Simulation summary

| Compound | Symmetry | Case | Theory | Remark | Result |
|---|---|---|---|---|---|
| HfZrO4 | Pc | Mg on Hf's site next to Ti on Hf's site, polar orthorhombic phase, Hf and Zr in alternate (001) planes, charge -1, spin 1/2, about C1 symmetry, nucleus: O with 2 Zr at 2.04 to 2.15 Å and 1 Hf at 2.15 Å, 2.81 Å from the atom with the most spin | r²SCAN on HSE06 geometries | this charge is never the stable one | ¹⁷O NQCC 2.05 MHz; spin-up minus spin-down electron count in the atom's Voronoi cell 0.026 electrons |
| GaN (gallium nitride) | - | Mn–O defect pair (Mn_Ga–O_N), charge 0, spin 5/2, about Cs symmetry, nucleus: O with 3 Ga at 1.97 to 1.98 Å and 1 Mn at 2.16 Å, part of the defect, 2.16 Å from the atom with the most spin | r²SCAN on HSE06 geometries | - | ¹⁷O NQCC 2.87 MHz; spin-up minus spin-down electron count in the atom's Voronoi cell 0.075 electrons |
| α-quartz germanium dioxide | P3_121, No. 152 | F–vacancy defect pair (F_O–Va_Ge), charge 0, spin 1/2, about C1 symmetry, nucleus: O with 1 O at 1.45 Å and 1 Ge at 1.81 Å, part of the defect, 2.86 Å from the atom with the most spin | r²SCAN on HSE06 geometries | - | ¹⁷O NQCC -18.0 MHz; spin-up minus spin-down electron count in the atom's Voronoi cell 0.030 electrons |
| sapphire (alumina) | - | C–Zn defect pair (C_Al–Zn_Al), charge +1, spin 1/2, about C1 symmetry, nucleus: O with 4 Al at 1.84 to 1.98 Å, 2.63 Å from the atom with the most spin | r²SCAN on HSE06 geometries | - | ¹⁷O NQCC 2.08 MHz; spin-up minus spin-down electron count in the atom's Voronoi cell 0.018 electrons |
| beta-gallium oxide | C2/m, No. 12 | Ir-for-Ga substitution (Ir_Ga), charge +2, spin 1, on the Ga site with 6 O at a mean 2.00 Å, about Cs symmetry, nucleus: O with 2 Ga at 1.90 to 2.03 Å and 1 Ir at 1.94 Å, 1.94 Å from the atom with the most spin, mean of 2 alike | r²SCAN on HSE06 geometries | - | ¹⁷O NQCC -4.67 MHz; spin-up minus spin-down electron count in the atom's Voronoi cell 0.165 electrons |
| HfO2 | Pca21 | Si on Hf's site next to Ta on Hf's site, charge -2, spin 1/2, about C1 symmetry, nucleus: O with 2 Hf at 2.01 to 2.21 Å and 1 Ta at 2.09 Å, 2.09 Å from the atom with the most spin | HSE06 | the electron may be partly the host's own; the sign means little, as η is near 1 | ¹⁷O NQCC 1.85 MHz; quadrupole asymmetry parameter 0.99 |
| monoclinic zirconia | P2_1/c, No. 14 | Nb–Sc defect pair (Nb_Zr–Sc_Zr), charge -1, spin 1/2, about C1 symmetry, nucleus: O with 1 Nb at 2.13 Å and 3 Zr at 2.16 to 2.28 Å, 2.13 Å from the atom with the most spin | r²SCAN on HSE06 geometries | the sign means little, as η is near 1 | ¹⁷O NQCC 1.14 MHz |
| HfSiO4 | I41/amd | Co on Hf's site, charge -2, spin 3/2, about Cs symmetry, nucleus: O with 1 Si at 1.61 Å, 1 Hf at 2.16 Å and 1 Co at 2.19 Å, 2.19 Å from the atom with the most spin | PBEsol on HSE06 geometries | the sign means little, as η is near 1 | ¹⁷O NQCC 2.64 MHz |
| monoclinic InGaZnO4 (IGZO) | P2/m, No. 10 | Li–Mg defect pair (Li_Zn–Mg_Zn), Ga and Zn ordered in rows, charge 0, spin 1/2, about C1 symmetry, nucleus: O with 2 Ga at 1.86 to 2.11 Å and 2 Zn at 2.03 to 2.04 Å, 2.65 Å from the atom with the most spin | r²SCAN on HSE06 geometries | - | ¹⁷O NQCC -2.59 MHz; spin-up minus spin-down electron count in the atom's Voronoi cell 0.063 electrons |
| GaP (gallium phosphide) | - | O–vacancy defect pair (O_P–Va_Ga), charge 0, spin 1, about C3v symmetry, nucleus: O with 3 Ga at 1.99 Å, part of the defect, 4.25 Å from the atom with the most spin | r²SCAN on HSE06 geometries | - | ¹⁷O NQCC 7.19 MHz; spin-up minus spin-down electron count in the atom's Voronoi cell 0.003 electrons |
| anatase (titanium dioxide) | - | Al–F defect pair (Al_Ti–F_O), charge +1, spin 1/2, about C1 symmetry, nucleus: O with 1 Al at 1.94 Å and 2 Ti at 2.07 to 2.28 Å, with the most spin | r²SCAN on HSE06 geometries | a lower, rearranged state exists | ¹⁷O NQCC -13.5 MHz; spin-up minus spin-down electron count in the atom's Voronoi cell 0.829 electrons |
| hexagonal lanthanum oxide | - | Ti-for-La substitution (Ti_La), charge +2, spin 1/2, about Cs symmetry, nucleus: O with 5 La at 2.67 to 2.81 Å and 4 O at 2.96 to 2.97 Å, with the most spin | r²SCAN on HSE06 geometries | - | ¹⁷O NQCC -14.4 MHz; spin-up minus spin-down electron count in the atom's Voronoi cell 0.808 electrons |
| MgO (magnesium oxide) | - | F–Ti defect pair (F_O–Ti_Mg), charge 0, spin 3/2, about Cs symmetry, nucleus: O with 5 Mg at 2.05 to 2.11 Å and 1 Ti at 2.23 Å, 2.23 Å from the atom with the most spin | r²SCAN on HSE06 geometries | - | ¹⁷O NQCC -0.28 MHz; spin-up minus spin-down electron count in the atom's Voronoi cell 0.043 electrons |
| wurtzite ZnO | P63mc | Ir on Zn's site, charge 0, spin 3/2, about C3v symmetry, nucleus: O with 4 Zn at 1.96 to 1.98 Å, 5.02 Å from the atom with the most spin, mean of 6 alike | DD-PBE0 on HSE06 geometries | the sign means little, as η is near 1 | ¹⁷O NQCC 0.17 MHz |
| zircon-type ZrSiO4 | - | P-for-Si substitution (P_Si), charge 0, spin 1/2, about Cs symmetry, nucleus: O with 1 Si at 1.61 Å and 2 Zr at 2.19 Å, 2.19 Å from the atom with the most spin | DD-PBE0 on HSE06 geometries | this charge is never the stable one; the sign means little, as η is near 1 | ¹⁷O NQCC -2.74 MHz |